According to HSE06, rhombohedral InFeB$_{2}$O$_{6}$ (R$\bar{3}$) (-1% strain applied along the [11$\bar{2}$0] axis) (remark: not the ground state; without LO-TO splitting) has a highest-frequency Γ mode without LO–TO splitting of 1265 cm^-1.